Calculated properties

[transition-state theory on rev-vdW-DF2//r2SCAN+rVV10] amorphous Si3N4 with 4.3 NH2 and 4.3 NH per 100 Å² of surface, reaction Ru(chd)(CO)3 → RuC9H8O3(NH2)* (in which the surface's Si-N bond parts, with what it took from the surface in brackets; Ru(chd)(CO)3 = tricarbonyl(1,3-cyclohexadiene)ruthenium) at a full inhibitor layer of butanal (bound by butanal → C4H8O*; 0.9 per nm²), 1.16 nm² cell, gas at 10 Pa (remark: not checked against measurements; its edge-sharing tetrahedra may be unusually reactive; one patch of a glass that a learned potential made; the product can fall back, so it assumes a further step that takes 1 s; the slab has a lower form; with estimated vibrations): log10 of the site-normalized net reaction rate in s⁻¹ at 150 °C, with competing channels neglected = -18.7, log10 of the site-normalized net reaction rate in s⁻¹ at 250 °C, with competing channels neglected = -18.2, log10 of the site-normalized net reaction rate in s⁻¹ at 350 °C, with competing channels neglected = -17.8
[transition-state theory on rev-vdW-DF2//r2SCAN+rVV10] clean Cu(111), reaction HfCp(NMe2)3 → C11H22HfN3* + H* (by C-H scission; HfCp(NMe2)3 = (cyclopentadienyl)tris(dimethylamido)hafnium) at a full inhibitor layer of butylphosphonic acid (bound by BuPO3H2 → PC4H10O3* + ½ H2; 5.4 per nm²), 1.48 nm² cell, gas at 10 Pa (remark: not checked against measurements; a surface atom is drawn up, over an unknown barrier; from a constrained structure, not a true saddle; the final products' energy is unknown; the inhibitors move aside, over an unknown barrier; with estimated vibrations): log10 of the site-normalized net reaction rate in s⁻¹ at 150 °C, with competing channels neglected = -42.1, log10 of the site-normalized net reaction rate in s⁻¹ at 250 °C, with competing channels neglected = -34.6, log10 of the site-normalized net reaction rate in s⁻¹ at 350 °C, with competing channels neglected = -29.4
[transition-state theory on r2SCAN+rVV10] clean W(110), reaction Hf(OtBu)4 → C16H35HfO4* + H* (by C-H scission; Hf(OtBu)4 = tetrakis(tert-butoxo)hafnium), 1.48 nm² cell, gas at 10 Pa (remark: this method missed its lab check on sticking probabilities): log10 of the site-normalized net reaction rate in s⁻¹ at 150 °C, with competing channels neglected = 4.1, log10 of the site-normalized net reaction rate in s⁻¹ at 250 °C, with competing channels neglected = 4.0, log10 of the site-normalized net reaction rate in s⁻¹ at 350 °C, with competing channels neglected = 4.0, log10 of the site-normalized net reaction rate in s⁻¹ at 450 °C, with competing channels neglected = 4.0
[transition-state theory on r2SCAN+rVV10] clean TiN(100) surface, reaction MoCp2H2 → MoH2(C5H5)* + C5H5* (MoCp2H2 = bis(cyclopentadienyl)dihydridomolybdenum) at a full inhibitor layer of bis(dimethylamino)dimethylsilane (bound by SiMe2(NMe2)2 → SiC4H12N* + C2H6N*; 1.1 per nm²), less one molecule per cell,, 1.78 nm² cell, gas at 10 Pa (remark: not checked against measurements; a spectator ligand has slipped on or left its metal; an unconfirmed saddle; its electronic state is in doubt; with estimated vibrations): log10 of the site-normalized net reaction rate in s⁻¹ at 150 °C, with competing channels neglected = -7.0, log10 of the site-normalized net reaction rate in s⁻¹ at 250 °C, with competing channels neglected = -3.2, log10 of the site-normalized net reaction rate in s⁻¹ at 350 °C, with competing channels neglected = -0.5
[transition-state theory on optB88-vdW//r2SCAN+rVV10] clean Ru(0001), reaction Ru(EtCp)2 → C14H17Ru* + H* (by C-H scission; Ru(EtCp)2 = bis(ethylcyclopentadienyl)ruthenium) at a full inhibitor layer of bis(dimethylamino)dimethylsilane (bound by SiMe2(NMe2)2 → SiC6H17N2* + ½ H2; 1.9 per nm²), 1.57 nm² cell, gas at 10 Pa (remark: not checked against measurements; an unconfirmed saddle; assumes that the H is carried off; the inhibitors move aside, over an unknown barrier; with estimated vibrations): log10 of the site-normalized net reaction rate in s⁻¹ at 150 °C, with competing channels neglected = 0.1, log10 of the site-normalized net reaction rate in s⁻¹ at 250 °C, with competing channels neglected = -0.3, log10 of the site-normalized net reaction rate in s⁻¹ at 350 °C, with competing channels neglected = -0.4
[transition-state theory on r2SCAN+rVV10] amorphous SiO2 with 4.1 OH per nm², reaction O-H* + HfCp(NMe2)3 → O-Hf(C5H5)(NMe2)2* + HNMe2 (HfCp(NMe2)3 = (cyclopentadienyl)tris(dimethylamido)hafnium) at a full inhibitor layer of methanesulfonic acid (bound by MeSO3H + OH* → CH3SO3* + H2O; 3.4 per nm²), less one molecule per cell,, 1.45 nm² cell, gas at 10 Pa (remark: not checked against measurements; a spectator ligand has slipped on or left its metal; an unconfirmed saddle; one patch of a glass that a learned potential made; the slab has a lower form; with estimated vibrations): log10 of the site-normalized net reaction rate in s⁻¹ at 150 °C, with competing channels neglected = -4.2, log10 of the site-normalized net reaction rate in s⁻¹ at 250 °C, with competing channels neglected = -4.5, log10 of the site-normalized net reaction rate in s⁻¹ at 350 °C, with competing channels neglected = -4.8
[transition-state theory on optB88-vdW//r2SCAN+rVV10] amorphous Al2O3 with 7.2 OH per nm², reaction OH* + tBuCOOH → O2CtBu* + H2O (tBuCOOH = pivalic acid), 1.11 nm² cell, gas at 10 Pa (remark: r2SCAN+rVV10 missed its lab check on sticking probabilities; includes a surface proton's move; one patch of a glass that a learned potential made; other bonds change too; the slab has a lower form; with estimated vibrations): log10 of the site-normalized net reaction rate in s⁻¹ at 150 °C, with competing channels neglected = 1.2, log10 of the site-normalized net reaction rate in s⁻¹ at 250 °C, with competing channels neglected = 3.8, log10 of the site-normalized net reaction rate in s⁻¹ at 350 °C, with competing channels neglected = 3.9, log10 of the site-normalized net reaction rate in s⁻¹ at 450 °C, with competing channels neglected = 3.6
[transition-state theory on r2SCAN+rVV10] clean Mo(110), reaction MoO2(acac)2 → C10H13MoO6* + H* (by C-H scission; MoO2(acac)2 = bis(acetylacetonato)dioxomolybdenum) at a full inhibitor layer of aniline (bound by aniline → C6H6N* + ½ H2; 2.6 per nm²), 1.54 nm² cell, gas at 10 Pa (remark: not checked against measurements; a product has no bond to the surface, and might desorb; assumes that the H is carried off; with estimated vibrations): log10 of the site-normalized net reaction rate in s⁻¹ at 150 °C, with competing channels neglected = -8.0, log10 of the site-normalized net reaction rate in s⁻¹ at 250 °C, with competing channels neglected = -7.5, log10 of the site-normalized net reaction rate in s⁻¹ at 350 °C, with competing channels neglected = -7.1
[transition-state theory on rev-vdW-DF2//r2SCAN+rVV10] amorphous MoO3 with 4.1 × 10¹⁴ OH/cm² (model of Mo native oxide), reaction O-H* + Mo(NtBu)2(NMe2)2 → O-Mo(NtBu)(NHtBu)(NMe2)2* (Mo(NtBu)2(NMe2)2 = bis(tert-butylimido)bis(dimethylamido)molybdenum), 1.46 nm² cell, gas at 10 Pa (remark: this method missed its lab check on sticking probabilities; a lower path may exist; an electron probably moves on adsorption; one patch of a glass that a learned potential made; the adsorbed molecule is an ion; the product can fall back, so it assumes a further step that takes 1 s; with estimated vibrations): log10 of the site-normalized net reaction rate in s⁻¹ at 150 °C, with competing channels neglected = 2.5, log10 of the site-normalized net reaction rate in s⁻¹ at 250 °C, with competing channels neglected = -1.8, log10 of the site-normalized net reaction rate in s⁻¹ at 350 °C, with competing channels neglected = -4.6, log10 of the site-normalized net reaction rate in s⁻¹ at 450 °C, with competing channels neglected = -6.7
[transition-state theory on optB88-vdW//r2SCAN+rVV10] clean Co(0001), reaction Hf(NMe2)4 → Hf(NMe2)3* + NMe2* (Hf(NMe2)4 = tetrakis(dimethylamido)hafnium) at a full inhibitor layer of ethanol (bound by EtOH → C2H5O* + ½ H2; 5.4 per nm²), less one molecule per cell,, 1.47 nm² cell, gas at 10 Pa (remark: not checked against measurements; an unconfirmed saddle; the product can fall back, so it assumes a further step that takes 1 s; the reference layer relaxed to a lower form; with estimated vibrations): log10 of the site-normalized net reaction rate in s⁻¹ at 150 °C, with competing channels neglected = -32.9, log10 of the site-normalized net reaction rate in s⁻¹ at 250 °C, with competing channels neglected = -30.1, log10 of the site-normalized net reaction rate in s⁻¹ at 350 °C, with competing channels neglected = -28.2
[transition-state theory on rev-vdW-DF2//r2SCAN+rVV10] amorphous HfO2 with 6.7 OH/nm², reaction MoCl5 → MoCl4* + Cl* at a full inhibitor layer of (dimethylamino)trimethylsilane (bound by SiMe3(NMe2) + H* → SiC3H9* + C2H7N; 2.5 per nm²), 1.19 nm² cell, gas at 10 Pa (remark: not checked against measurements; one patch of a glass that a learned potential made; the product can fall back, so it assumes a further step that takes 1 s; with estimated vibrations): log10 of the site-normalized net reaction rate in s⁻¹ at 250 °C, with competing channels neglected = -18.7, log10 of the site-normalized net reaction rate in s⁻¹ at 400 °C, with competing channels neglected = -17.7, log10 of the site-normalized net reaction rate in s⁻¹ at 550 °C, with competing channels neglected = -17.0
[transition-state theory on rev-vdW-DF2//r2SCAN+rVV10] bare cubic TaN(100), distorted, reaction Hf(MeCp)2Me(OMe) → Hf(MeCp)2(OMe)* + Me* (Hf(MeCp)2Me(OMe) = methoxo(methyl)bis(methylcyclopentadienyl)hafnium), 1.54 nm² cell, gas at 10 Pa (remark: this method missed its lab check on sticking probabilities; a structure isn't fully relaxed; its electronic state is in doubt; no saddle was found; the ideal slab's distortion is peculiar to this cell; the product can fall back, so it assumes a further step that takes 1 s): log10 of the site-normalized net reaction rate in s⁻¹ at 150 °C, with competing channels neglected = 4.1, log10 of the site-normalized net reaction rate in s⁻¹ at 250 °C, with competing channels neglected = 2.2, log10 of the site-normalized net reaction rate in s⁻¹ at 350 °C, with competing channels neglected = -1.0, log10 of the site-normalized net reaction rate in s⁻¹ at 450 °C, with competing channels neglected = -3.3
[transition-state theory on optB88-vdW//r2SCAN+rVV10] AlN(0001) with θ(NH2) = 0.75 and θ(NH3) = 0.25 per top-layer Al atom, reaction N-H* + Ru(EtCp)(NC4H4) → N-Ru(NC4H4)* + EtCpH (Ru(EtCp)(NC4H4) = (ethylcyclopentadienyl)(pyrrolyl)ruthenium), 1.00 nm² cell, gas at 10 Pa (remark: r2SCAN+rVV10 missed its lab check on sticking probabilities; a higher saddle may lie on the way; a lower path may exist; a structure isn't fully relaxed; crowded by its periodic images; the polar slab has an unscreened field; with estimated vibrations): log10 of the site-normalized net reaction rate in s⁻¹ at 150 °C, with competing channels neglected = -18.4, log10 of the site-normalized net reaction rate in s⁻¹ at 250 °C, with competing channels neglected = -14.9, log10 of the site-normalized net reaction rate in s⁻¹ at 350 °C, with competing channels neglected = -12.5, log10 of the site-normalized net reaction rate in s⁻¹ at 450 °C, with competing channels neglected = -10.9
[transition-state theory on optB88-vdW//r2SCAN+rVV10] amorphous TiO2 with 4.1 OH/nm², reaction [C6H6N]* + MoCl5 → Cl* + [C6H6N]MoCl4 at a full inhibitor layer of aniline (bound by aniline + OH* → C6H6N* + H2O; 2.7 per nm²), less one molecule per cell,, 1.46 nm² cell, gas at 10 Pa (remark: not checked against measurements; from a constrained structure, not a true saddle; in the adsorbed product the ligand only bridges to the surface; one patch of a glass that a learned potential made; the products lie above the transition state; the separated products may be too high; with estimated vibrations): log10 of the site-normalized net reaction rate in s⁻¹ at 250 °C, with competing channels neglected = 4.1, log10 of the site-normalized net reaction rate in s⁻¹ at 400 °C, with competing channels neglected = 4.1, log10 of the site-normalized net reaction rate in s⁻¹ at 550 °C, with competing channels neglected = 4.0
[transition-state theory on HSE06-D3(BJ)//r2SCAN+rVV10] amorphous Ta2O5 with 4.7 OH/nm², reaction O-H* + Mo(PhEt)2 → O-Mo(PhEt)(PhEt·H)* (Mo(PhEt)2 = bis(ethylbenzene)molybdenum), 1.27 nm² cell, gas at 10 Pa (remark: r2SCAN+rVV10 missed its lab check on sticking probabilities; a lower path may exist; crowded by its periodic images; one patch of a glass that a learned potential made; the path runs on past a lower product; the product can fall back, so it assumes a further step that takes 1 s; the slab has a lower form): log10 of the site-normalized net reaction rate in s⁻¹ at 150 °C, with competing channels neglected = -9.3, log10 of the site-normalized net reaction rate in s⁻¹ at 250 °C, with competing channels neglected = -7.9, log10 of the site-normalized net reaction rate in s⁻¹ at 350 °C, with competing channels neglected = -8.7, log10 of the site-normalized net reaction rate in s⁻¹ at 450 °C, with competing channels neglected = -9.6
[transition-state theory on HSE06-D3(BJ)//r2SCAN+rVV10] Si(100)-(2×1), with one H on each dimer atom, reaction BuPO3H2 → O2P(OH)Bu* + H* (by O-H scission, opening one of the surface's Si-Si bonds; BuPO3H2 = butylphosphonic acid), 1.18 nm² cell, gas at 10 Pa (remark: r2SCAN+rVV10 missed its lab check on sticking probabilities; a lower path may exist; the product can fall back, so it assumes a further step that takes 1 s; with estimated vibrations): log10 of the site-normalized net reaction rate in s⁻¹ at 150 °C, with competing channels neglected = -6.2, log10 of the site-normalized net reaction rate in s⁻¹ at 250 °C, with competing channels neglected = -5.6, log10 of the site-normalized net reaction rate in s⁻¹ at 350 °C, with competing channels neglected = -6.5, log10 of the site-normalized net reaction rate in s⁻¹ at 450 °C, with competing channels neglected = -7.7